crystal	symmetry	case	functional	remark	energy of formation [eV per atom]
Cd2Hg4Se3S3	P1	-	DFT (r2SCAN)	-	-0.42
LuO2	C2/m	-	DFT (r2SCAN)	-	-3.21
Cd3Hg2STe4	R3m	-	PET-OMAD-S+D3(BJ) (machine-learned potential)	-	-0.22
YGaOSe2	P4/nmm	-	TPSS	doubtful: it includes the strain energy of another functional's geometry	-1.85
La2ZnGe	Fm-3m	-	hybrid DFT (HSE06)	-	-0.60
MgHfPd2	Fm-3m	-	RPA@r2SCAN	-	-0.70
TiMo2Pt	P4_2/mmc	-	AM05	doubtful: it includes the strain energy of another functional's geometry	-0.33
Ca3Ga2P4	C2/c	-	DFT (PBEsol)	-	-0.90
KBiNb2O6	P4mm	-	DFT (r2SCAN)	-	-2.28
Pt2Au	I4/mmm	-	hybrid DFT (HSE06)	-	0.05
CaSnS2	P4/nmm	started as P21/m	DFT (r2SCAN)	-	-1.41
Ba2PdGa	R3m	-	DFT (r2SCAN)	-	-0.55
Co9Ni2Ir	P-62m	-	DFT (r2SCAN)	-	-0.02
Mo3Cu	Cmmm	-	DFT (r2SCAN)	-	0.16
Hf4TeSe3	C2	-	optB88-vdW	doubtful: it includes the strain energy of another functional's geometry	-1.00
RbGaBrCl2	P1	-	PET-OMat-S (machine-learned potential)	-	-1.56
Zr2CrZn3	R-3m	-	OFR2	doubtful: it includes the strain energy of another functional's geometry	-0.19
Zn2SnTe4	P-42m	-	DFT (PBEsol)	-	-0.25
In5AlN4As2	P3m1	-	DFT (r2SCAN)	-	-0.05
perovskite LaLuO3	-	-	r2SCAN+D3(BJ)-ATM	-	-3.83
VRuAuZn	F-43m	-	DFT (r2SCAN)	-	-0.06
Pt3In2Te2	R-3m	-	hybrid DFT (HSE06)	doubtful: it includes the strain energy of another functional's geometry	-0.42
Ca4Pd	Pm-3m	-	DFT (r2SCAN)	-	-0.30
La3YO8	Cm	-	hybrid DFT (HSE06)	-	-2.94
MgScCu4	F-43m	-	r2SCAN+D3(BJ)-ATM+SOC	-	-0.24
Zn2PbO4	Cmmm	-	DFT (r2SCAN)	-	-1.35
LiIrS2	R-3m	-	DFT (PBEsol)	-	-0.74
Sc2HfN	Immm	-	PET-OMat-S (machine-learned potential)	-	-0.93
Pt3Pd6TlCd2	C2/m	-	r2SCAN+rVV10+SOC	doubtful: it includes the strain energy of another functional's geometry	-0.23
NiTaP2	P6_3/mmc	-	vdW-DF2	-	-0.48
Sc3CuGa5	P-62m	-	DFT (LDA)	-	-0.64
CaYNO	P4/mmm	-	DFT (LDA)	-	-2.87